First-principles data

[HSE06 (partly with r2SCAN force constants) + T-matrix and Boltzmann transport] cubic BAs [F-43m], Mo on B's site, charge +1, 2 unpaired electrons, no free-carrier scattering, 1e20 defects/cm³, 300 K, relaxation-time approximation (remark: the same calculation in r2SCAN missed its lab check on dopants that give free carriers; leaves out scattering by the defect's spin or reorientation; from a small supercell, whose images affect the defect strongly): phonon frequency (below which 50% of the heat is carried) = 3.5 THz, phonon mean free path (below which 50% of the heat is carried) = 140 nm
[PBEsol (partly with r2SCAN force constants) + T-matrix and Boltzmann transport] cubic boron nitride [F4̄3m, cubic], Ti incorporated on the B sublattice (TiB), charge +1, no free-carrier scattering, 1e20 defects/cm³, 300 K, relaxation-time approximation (remark: the same calculation in r2SCAN missed its lab check on dopants that give free carriers; the defect's scattering is probably a little low; from a small supercell, whose images affect the defect strongly): phonon frequency (below which 50% of the heat is carried) = 11 THz, phonon mean free path (below which 50% of the heat is carried) = 79 nm
[PBEsol (partly with r2SCAN force constants) + T-matrix and Boltzmann transport] cubic diamond (carbon), interstitial As (Asᵢ), charge +1, 2 unpaired electrons, no free-carrier scattering, 1e20 defects/cm³, 300 K, relaxation-time approximation (remark: the same calculation in r2SCAN missed its lab check on dopants that give free carriers; leaves out scattering by the defect's spin or reorientation; from a small supercell, whose images affect the defect strongly): phonon frequency (below which 50% of the heat is carried) = 5.4 THz, phonon mean free path (below which 50% of the heat is carried) = 160 nm
[PBEsol (partly with r2SCAN force constants) + T-matrix and Boltzmann transport] 3C-silicon carbide [F4̄3m, cubic], Gd incorporated on the C sublattice (GdC), charge +3, Gd relaxed off the site, no free-carrier scattering, 1e20 defects/cm³, 300 K, relaxation-time approximation (remark: the same calculation in r2SCAN missed its lab check on dopants that give free carriers; the defect's scattering is probably a little low; may not be converged in the phonon mesh; from a small supercell, whose images affect the defect strongly): phonon frequency (below which 50% of the heat is carried) = 3.2 THz, phonon mean free path (below which 50% of the heat is carried) = 130 nm
[PBEsol (partly with r2SCAN force constants) + T-matrix and Boltzmann transport] magnesium oxide, oxygen vacancies, charge +2, no free-carrier scattering, 1e20 defects/cm³, 300 K, relaxation-time approximation (remark: the same calculation in r2SCAN missed its lab check on dopants that give free carriers; the defect's scattering is probably a little low; a lower structure may have been missed; this charge state may not be the stable one): phonon frequency (below which 50% of the heat is carried) = 5.7 THz, phonon mean free path (below which 50% of the heat is carried) = 31 nm
[r2SCAN + T-matrix and Boltzmann transport] germanium, interstitial Si (Siᵢ), neutral, 1e20 defects/cm³, 300 K, relaxation-time approximation (remark: this method missed its lab check): phonon frequency (below which 50% of the heat is carried) = 0.89 THz, phonon mean free path (below which 50% of the heat is carried) = 960 nm
[HSE06 (partly with r2SCAN force constants) + T-matrix and Boltzmann transport] silicon, interstitial As (Asᵢ), charge +1, no free-carrier scattering, 1e20 defects/cm³, 300 K, relaxation-time approximation (remark: the same calculation in r2SCAN missed its lab check on dopants that give free carriers; from a small supercell, whose images affect the defect strongly): phonon frequency (below which 50% of the heat is carried) = 1.1 THz, phonon mean free path (below which 50% of the heat is carried) = 2200 nm
[r2SCAN + T-matrix and Boltzmann transport] zinc-blende AlP [F-43m], Sn on Al's site, charge +1, no free-carrier scattering, 1e20 defects/cm³, 300 K, relaxation-time approximation (remark: this method missed its lab check on dopants that give free carriers; the defect's scattering is probably a little low): phonon frequency (below which 50% of the heat is carried) = 3.9 THz, phonon mean free path (below which 50% of the heat is carried) = 74 nm
[r2SCAN + T-matrix and Boltzmann transport] zinc blende boron phosphide, N incorporated on the P sublattice (NP), neutral, 1e20 defects/cm³, 300 K, relaxation-time approximation (remark: this method missed its lab check): phonon frequency (below which 50% of the heat is carried) = 4.8 THz, phonon mean free path (below which 50% of the heat is carried) = 740 nm
[HSE06 (partly with r2SCAN force constants) + T-matrix and Boltzmann transport] monoclinic ZrO2 [P21/c], Ga on Zr's site, charge -1, no free-carrier scattering, 1e20 defects/cm³, 300 K, relaxation-time approximation (remark: the same calculation in r2SCAN missed its lab check on dopants that give free carriers; the defect's scattering is probably a little low; the host's anharmonic force constants fit less well than usual): phonon frequency (below which 50% of the heat is carried) = 2.6 THz, phonon mean free path (below which 50% of the heat is carried) = 27 nm
[r2SCAN + T-matrix and Boltzmann transport] beta-silicon nitride, P incorporated on the Si sublattice (PSi), charge -1, P relaxed off the site, like an interstitial beside a vacancy, no free-carrier scattering, 1e20 defects/cm³, 300 K, relaxation-time approximation (remark: this method missed its lab check on dopants that give free carriers; the defect's scattering is probably a little low; this method makes the pure crystal's conductivity far too high): phonon frequency (below which 50% of the heat is carried) = 3.5 THz, phonon mean free path (below which 50% of the heat is carried) = 390 nm
[HSE06 (partly with r2SCAN force constants) + T-matrix and Boltzmann transport] AlSb [F-43m], Te on Sb's site, charge +1, no free-carrier scattering, 1e20 defects/cm³, 300 K, relaxation-time approximation (remark: the same calculation in r2SCAN missed its lab check on dopants that give free carriers; the defect's scattering is probably a little low): phonon frequency (below which 50% of the heat is carried) = 1.8 THz, phonon mean free path (below which 50% of the heat is carried) = 290 nm
[r2SCAN + T-matrix and Boltzmann transport] zinc blende Ge₀.₅Si₀.₅, P incorporated on the Ge sublattice (PGe), ordered model, charge +1, no free-carrier scattering, 1e20 defects/cm³, 300 K, relaxation-time approximation (remark: this method missed its lab check on dopants that give free carriers; the real, disordered material conducts heat much less well): phonon frequency (below which 50% of the heat is carried) = 1.8 THz, phonon mean free path (below which 50% of the heat is carried) = 950 nm
[r2SCAN + T-matrix and Boltzmann transport] aluminum nitride, Cr incorporated on the Al sublattice (CrAl), charge +1, 2 unpaired electrons, no free-carrier scattering, 1e20 defects/cm³, 300 K, relaxation-time approximation (remark: this method missed its lab check on dopants that give free carriers; the defect's scattering is probably a little low; leaves out scattering by the defect's spin or reorientation): phonon frequency (below which 50% of the heat is carried) = 3.7 THz, phonon mean free path (below which 50% of the heat is carried) = 520 nm
[r2SCAN + T-matrix and Boltzmann transport] zinc oxide, Sc incorporated on the Zn sublattice (ScZn), charge +1, no free-carrier scattering, 1e20 defects/cm³, 300 K, relaxation-time approximation (remark: this method missed its lab check on dopants that give free carriers; the defect's scattering is probably a little low): phonon frequency (below which 50% of the heat is carried) = 2.2 THz, phonon mean free path (below which 50% of the heat is carried) = 100 nm
[PBEsol (partly with r2SCAN force constants) + T-matrix and Boltzmann transport] rhombohedral indium gallium zinc oxide [R3m, rhombohedral], As incorporated on the In sublattice (AsIn), ordered model, neutral, 1e20 defects/cm³, 300 K, relaxation-time approximation (remark: the same calculation in r2SCAN missed its lab check; the real, disordered material conducts heat much less well): phonon frequency (below which 50% of the heat is carried) = 1.3 THz, phonon mean free path (below which 50% of the heat is carried) = 230 nm